DFT results

According to r²SCAN, ScNiPdAu [I-4m2] has an interband imaginary permittivity ε″ at 3 eV of 15 and an interband imaginary permittivity ε″ at 5 eV of 7.0.
At the r²SCAN+rVV10 level, AgTe<sub>5</sub> [Cm, no. 8] shows an interband imaginary permittivity ε″ at 0.5 eV of 28, an interband imaginary permittivity ε″ at 0.75 eV of 15, an interband imaginary permittivity ε″ at 1 eV of 7.0, an interband imaginary permittivity ε″ at 1.25 eV of 7.5, an interband imaginary permittivity ε″ at 1.5 eV of 11 and an interband imaginary permittivity ε″ at 2 eV of 20.
At the r²SCAN level, ScPd<sub>5</sub>Ge [P4/mmm, no. 123] shows an interband imaginary permittivity ε″ at 0.5 eV of 1.4, an interband imaginary permittivity ε″ at 0.75 eV of 8.2, an interband imaginary permittivity ε″ at 1 eV of 22, an interband imaginary permittivity ε″ at 1.25 eV of 25, an interband imaginary permittivity ε″ at 1.5 eV of 27 and an interband imaginary permittivity ε″ at 2 eV of 31.
According to r²SCAN, Sc4Ni2Pd [R-3m] has an interband imaginary permittivity ε″ at 0.5 eV of 60, an interband imaginary permittivity ε″ at 0.75 eV of 52, an interband imaginary permittivity ε″ at 1 eV of 33, an interband imaginary permittivity ε″ at 1.25 eV of 20, an interband imaginary permittivity ε″ at 1.5 eV of 14 and an interband imaginary permittivity ε″ at 2 eV of 11.
At the r²SCAN level, La<sub>2</sub>RhPt [Amm2, no. 38] shows an interband imaginary permittivity ε″ at 3 eV of 14 and an interband imaginary permittivity ε″ at 5 eV of 9.0.
According to r²SCAN, ZrNi<sub>9</sub>Sn<sub>2</sub> [P4/mmm, no. 123] has an interband imaginary permittivity ε″ at 3 eV of 14 and an interband imaginary permittivity ε″ at 5 eV of 7.5.
At the r²SCAN level, TaIrAl [I4mm, no. 107] shows an interband imaginary permittivity ε″ at 3 eV of 20 and an interband imaginary permittivity ε″ at 5 eV of 13.
According to r²SCAN, ZrPd<sub>5</sub>Au<sub>2</sub> [Pbam, no. 55] has an interband imaginary permittivity ε″ at 0.5 eV of 53, an interband imaginary permittivity ε″ at 0.75 eV of 39, an interband imaginary permittivity ε″ at 1 eV of 38, an interband imaginary permittivity ε″ at 1.25 eV of 42, an interband imaginary permittivity ε″ at 1.5 eV of 40 and an interband imaginary permittivity ε″ at 2 eV of 24.
At the r²SCAN+rVV10 level, Cs3Pb2Br9 [P-3m1] shows an interband imaginary permittivity ε″ at 3 eV of 3.7 and an interband imaginary permittivity ε″ at 5 eV of 3.2.
According to r²SCAN, YPd<sub>15</sub>Sb<sub>4</sub> [P4/mmm, no. 123] has an interband imaginary permittivity ε″ at 0.5 eV of 72, an interband imaginary permittivity ε″ at 0.75 eV of 44, an interband imaginary permittivity ε″ at 1 eV of 31, an interband imaginary permittivity ε″ at 1.25 eV of 23, an interband imaginary permittivity ε″ at 1.5 eV of 30 and an interband imaginary permittivity ε″ at 2 eV of 29.
At the r²SCAN level, HfPdAg [I4mm, no. 107] shows an interband imaginary permittivity ε″ at 3 eV of 9.4 and an interband imaginary permittivity ε″ at 5 eV of 14.
At the r²SCAN level, Y<sub>5</sub>Au<sub>2</sub>Si<sub>2</sub> [Cmce, no. 64] shows an interband imaginary permittivity ε″ at 0.5 eV of 67, an interband imaginary permittivity ε″ at 0.75 eV of 44, an interband imaginary permittivity ε″ at 1 eV of 30, an interband imaginary permittivity ε″ at 1.25 eV of 21, an interband imaginary permittivity ε″ at 1.5 eV of 16 and an interband imaginary permittivity ε″ at 2 eV of 14.
At the r²SCAN level, Sr2La4Sn3O2 [I4/mmm] shows an interband imaginary permittivity ε″ at 0.5 eV of 20, an interband imaginary permittivity ε″ at 0.75 eV of 17, an interband imaginary permittivity ε″ at 1 eV of 12, an interband imaginary permittivity ε″ at 1.25 eV of 13, an interband imaginary permittivity ε″ at 1.5 eV of 11 and an interband imaginary permittivity ε″ at 2 eV of 10.
At the r²SCAN level, Sr<sub>2</sub>PtSn<sub>3</sub> [Cm, no. 8] shows an interband imaginary permittivity ε″ at 3 eV of 15 and an interband imaginary permittivity ε″ at 5 eV of 5.8.
At the r²SCAN+rVV10 level, La<sub>6</sub>BiSe<sub>3</sub>S<sub>2</sub> [C2/m, no. 12] shows an interband imaginary permittivity ε″ at 0.5 eV of 50, an interband imaginary permittivity ε″ at 0.75 eV of 15, an interband imaginary permittivity ε″ at 1 eV of 6.4, an interband imaginary permittivity ε″ at 1.25 eV of 3.8, an interband imaginary permittivity ε″ at 1.5 eV of 2.8 and an interband imaginary permittivity ε″ at 2 eV of 3.1.
At the r²SCAN+rVV10 level, Y<sub>8</sub>GeTe<sub>4</sub>S<sub>3</sub> [R-3m, no. 166] shows an interband imaginary permittivity ε″ at 3 eV of 6.1 and an interband imaginary permittivity ε″ at 5 eV of 7.9.
According to r²SCAN, Sr2PtAu [Amm2] has an interband imaginary permittivity ε″ at 3 eV of 11 and an interband imaginary permittivity ε″ at 5 eV of 4.3.
According to r²SCAN, Ag2ZnBi [P4/mmm] has an interband imaginary permittivity ε″ at 0.5 eV of 35, an interband imaginary permittivity ε″ at 0.75 eV of 44, an interband imaginary permittivity ε″ at 1 eV of 51, an interband imaginary permittivity ε″ at 1.25 eV of 65, an interband imaginary permittivity ε″ at 1.5 eV of 42 and an interband imaginary permittivity ε″ at 2 eV of 23.
At the r²SCAN level, Sc<sub>2</sub>PtAlS [P4/nmm, no. 129] shows an interband imaginary permittivity ε″ at 0.5 eV of 42, an interband imaginary permittivity ε″ at 0.75 eV of 27, an interband imaginary permittivity ε″ at 1 eV of 29, an interband imaginary permittivity ε″ at 1.25 eV of 20, an interband imaginary permittivity ε″ at 1.5 eV of 18 and an interband imaginary permittivity ε″ at 2 eV of 9.6.
At the r²SCAN level, Ba<sub>2</sub>Au<sub>15</sub>In<sub>2</sub> [R-3m, no. 166] shows an interband imaginary permittivity ε″ at 0.5 eV of 105, an interband imaginary permittivity ε″ at 0.75 eV of 58, an interband imaginary permittivity ε″ at 1 eV of 38, an interband imaginary permittivity ε″ at 1.25 eV of 24, an interband imaginary permittivity ε″ at 1.5 eV of 18 and an interband imaginary permittivity ε″ at 2 eV of 11.
According to r²SCAN, Ag<sub>4</sub>Zn<sub>8</sub>In [Pmm2, no. 25] has an interband imaginary permittivity ε″ at 0.5 eV of 142, an interband imaginary permittivity ε″ at 0.75 eV of 80, an interband imaginary permittivity ε″ at 1 eV of 40, an interband imaginary permittivity ε″ at 1.25 eV of 24, an interband imaginary permittivity ε″ at 1.5 eV of 19 and an interband imaginary permittivity ε″ at 2 eV of 18.
At the r²SCAN level, W<sub>5</sub>N<sub>6</sub> [P6<sub>3</sub>/mcm, no. 193] shows an interband imaginary permittivity ε″ at 3 eV of 9.2 and an interband imaginary permittivity ε″ at 5 eV of 11.
At the r²SCAN level, Ni<sub>2</sub>Cu<sub>3</sub> [R-3m, no. 166] shows an interband imaginary permittivity ε″ at 0.5 eV of 62, an interband imaginary permittivity ε″ at 0.75 eV of 44, an interband imaginary permittivity ε″ at 1 eV of 34, an interband imaginary permittivity ε″ at 1.25 eV of 31, an interband imaginary permittivity ε″ at 1.5 eV of 24 and an interband imaginary permittivity ε″ at 2 eV of 16.
According to r²SCAN, ErNi2Ge2 [I4/mmm] has an interband imaginary permittivity ε″ at 3 eV of 9.9 and an interband imaginary permittivity ε″ at 5 eV of 8.7.
According to r²SCAN, Cu<sub>4</sub>AuZn [P6/mmm, no. 191] has an interband imaginary permittivity ε″ at 3 eV of 7.6 and an interband imaginary permittivity ε″ at 5 eV of 5.3.
According to r²SCAN+rVV10, Au<sub>4</sub>Sn<sub>2</sub>Bi<sub>3</sub> [C2/m, no. 12] has an interband imaginary permittivity ε″ at 3 eV of 7.2 and an interband imaginary permittivity ε″ at 5 eV of 3.3.
According to r²SCAN, Sc<sub>6</sub>Cu<sub>5</sub>Ga [Cmmm, no. 65] has an interband imaginary permittivity ε″ at 0.5 eV of 76, an interband imaginary permittivity ε″ at 0.75 eV of 30, an interband imaginary permittivity ε″ at 1 eV of 13, an interband imaginary permittivity ε″ at 1.25 eV of 10, an interband imaginary permittivity ε″ at 1.5 eV of 9.8 and an interband imaginary permittivity ε″ at 2 eV of 9.1.
At the r²SCAN level, YAcCu<sub>2</sub>Ge<sub>2</sub> [P-3m1, no. 164] shows an interband imaginary permittivity ε″ at 0.5 eV of 17, an interband imaginary permittivity ε″ at 0.75 eV of 18, an interband imaginary permittivity ε″ at 1 eV of 27, an interband imaginary permittivity ε″ at 1.25 eV of 27, an interband imaginary permittivity ε″ at 1.5 eV of 22 and an interband imaginary permittivity ε″ at 2 eV of 18.
At the r²SCAN+rVV10 level, La<sub>2</sub>Y<sub>4</sub>Sb<sub>3</sub>N<sub>2</sub> [I4/mmm, no. 139] shows an interband imaginary permittivity ε″ at 0.5 eV of 15, an interband imaginary permittivity ε″ at 0.75 eV of 22, an interband imaginary permittivity ε″ at 1 eV of 12, an interband imaginary permittivity ε″ at 1.25 eV of 6.4, an interband imaginary permittivity ε″ at 1.5 eV of 4.3 and an interband imaginary permittivity ε″ at 2 eV of 6.8.
According to r²SCAN, TiRh<sub>2</sub>Zn [Fm-3m, no. 225] has an interband imaginary permittivity ε″ at 3 eV of 23 and an interband imaginary permittivity ε″ at 5 eV of 8.0.
At the r²SCAN level, Sc<sub>8</sub>CP<sub>3</sub>Se<sub>3</sub> [R-3m, no. 166] shows an interband imaginary permittivity ε″ at 3 eV of 8.6 and an interband imaginary permittivity ε″ at 5 eV of 8.1.
According to r²SCAN, Sc<sub>2</sub>MgAu<sub>3</sub> [P4/mmm, no. 123] has an interband imaginary permittivity ε″ at 0.5 eV of 77, an interband imaginary permittivity ε″ at 0.75 eV of 37, an interband imaginary permittivity ε″ at 1 eV of 23, an interband imaginary permittivity ε″ at 1.25 eV of 13, an interband imaginary permittivity ε″ at 1.5 eV of 13 and an interband imaginary permittivity ε″ at 2 eV of 11.